Q: What does GGA-PBEsol give for Mn at the Σ5 (210)[001] symmetric tilt grain boundary in fcc Cu (1.17 solute atoms per nm²) (remark: the same calculation in r2SCAN missed its lab check)?
A: The segregation energy from its most stable site in bulk Cu (negative if bound) (most stable site) is -0.17 eV.